DFT results

According to PET-OMat-S (machine-learned potential), Ta substituting for Sr in SrPt2 (Fd-3m) (1 in 8) has a ΔE_sub of 3.22 eV.

At the SevenNet-l3i5 (machine-learned potential) level, thallium replacing silicon (Tl_Si) in trigonal SiGe₁₁ (P3m1) (1 out of 4) shows a ΔE_sub of 0.68 eV.

At the r²SCAN level, phosphorus replacing germanium (P_Ge) (site 8 of 8) in triclinic ordered Sn₀.₀₆₂₅Si₀.₄₃₇₅Ge₀.₅ (P1) (1 out of 16) (remark: doubtful: it includes the strain energy of another functional's geometry) shows a ΔE_sub of 0.40 eV.

According to r²SCAN, Cl substituting for S (4-fold site) in LaMo6S8 (R-3) (1 in 16) has a ΔE_sub of 0.08 eV.